Computed values

At the r2SCAN meta-GGA level, vacancy-assisted Ir migration in titanium disilicide (space group Fddd) (Ir substituting for Si with an Si vacancy as the initial state, lowest-energy solute-vacancy complex placing Ir on an Ti site, a < b < c setting) (remark: not checked against measurements; activation energies built on it missed their lab check) shows an Em (3D) of 1.36 eV and a highest transition-state energy among the impurity hops, referenced to the ground-state impurity–vacancy complex of 1.36 eV.